Computed values

Calculations on the chlorine-vacancy pair (Cl$_{\mathrm{O}}$–V$_{\mathrm{Al}}$) in alpha-Al$_2$O$_3$ [R$\bar{3}$c] (charge -1, spin 1/2, about C1 symmetry, nucleus: O with 4 Al at 1.85 to 2.08 Å, 2.31 Å from the atom with the most spin) with HSE06 yield a PAW-sphere p spin population of the atom of 0.098 electrons.
Calculations on the fluorine-germanium pair (F$_{\mathrm{O}}$–Ge$_{\mathrm{Si}}$) in α-quartz SiO$_2$ [P3$_2$21] (charge 0, spin 1/2, about C1 symmetry, nucleus: O with 1 Si at 1.62 Å and 1 Ge at 1.76 Å, 1.76 Å from the atom with the most spin, mean of 2 alike) with HSE06 yield a PAW-sphere p spin population of the atom of 0.088 electrons.
Calculations on O on N's site next to a vacancy of N in β-Si3N4 [P63/m] (charge +1, spin 1/2, on the N site with 3 Si at a mean 1.73 Å and the N site with 3 Si at a mean 1.74 Å, about Cs symmetry, nucleus: O with 2 Si at 1.68 Å, part of the defect, 2.38 Å from the atom with the most spin) with HSE06 (remark: this charge is never the stable one) yield a PAW-sphere p spin population of the atom of 0.018 electrons.
Calculations on P on O's site in InGaZnO4 [P2/m] (Ga and Zn ordered in rows, charge +2, spin 1/2, on the O site with 2 Ga and 2 Zn at a mean 2.03 Å, about C1 symmetry, nucleus: O with 1 Ga at 1.97 Å and 3 In at 2.18 to 2.38 Å, 2.73 Å from the atom with the most spin) with HSE06 (remark: this charge is never the stable one) yield a PAW-sphere p spin population of the atom of 0.041 electrons.
With HSE06, we obtain for a substitutional arsenic impurity at the oxygen site (As$_{\mathrm{O}}$) in baddeleyite-type HfO$_2$ (charge +2, spin 1/2, on the O site with 3 Hf at a mean 2.08 Å, about C1 symmetry, nucleus: O with 4 Hf at 2.13 to 2.28 Å, 2.79 Å from the atom with the most spin) (remark: this charge is never the stable one) a PAW-sphere p spin population of the atom of 0.029 electrons.
With HSE06, we obtain for a substitutional lanthanum impurity at the hafnium site (La$_{\mathrm{Hf}}$) in ordered Hf$_{0.5}$Zr$_{0.5}$O$_2$ [Pc] (polar orthorhombic phase, Hf and Zr in alternate (001) planes, charge +2, spin 3/2, about C1 symmetry, nucleus: O with 2 Zr at 2.09 to 2.12 Å, 1 O at 2.25 Å and 1 La at 2.43 Å, 4.38 Å from the atom with the most spin) (remark: a lower, rearranged state exists; the defect's images may have set the spin's place) a PAW-sphere p spin population of the atom of 0.371 electrons.
With HSE06, we obtain for the nitrogen-vacancy pair (N$_{\mathrm{O}}$–V$_{\mathrm{O}}$) in sinoite (Si$_2$N$_2$O) (charge +2, spin 1/2, about Cs symmetry, nucleus: N with 3 Si at 1.71 to 1.73 Å, 2.67 Å from the atom with the most spin, mean of 2 alike) a PAW-sphere p spin population of the atom of 0.038 electrons.
Calculations on the aluminum-vacancy pair (Al$_{\mathrm{Zn}}$–V$_{\mathrm{Zn}}$) in wurtzite ZnO (charge +1, spin 1, about Cs symmetry, nucleus: O with 4 Zn at 1.95 to 1.98 Å, 3.03 Å from the atom with the most spin, mean of 2 alike) with HSE06 yield a PAW-sphere p spin population of the atom of 0.027 electrons.
Calculations on a substitutional copper impurity at the gallium site (Cu$_{\mathrm{Ga}}$) in hexagonal GaN (charge -1, spin 1/2, about Cs symmetry, nucleus: N with 3 Ga at 1.90 to 1.92 Å and 1 Cu at 2.04 Å, 2.04 Å from the atom with the most spin, mean of 2 alike) with HSE06 yield a PAW-sphere p spin population of the atom of 0.023 electrons.
With HSE06, we obtain for F on O's site next to N on O's site in β-Ga2O3 [C2/m] (charge +1, spin 1/2, on the O site with 3 Ga at a mean 1.91 Å and the O site with 3 Ga at a mean 1.87 Å, about C1 symmetry, nucleus: O with 3 Ga at 1.84 to 1.97 Å, 2.69 Å from the atom with the most spin) a PAW-sphere p spin population of the atom of 0.043 electrons.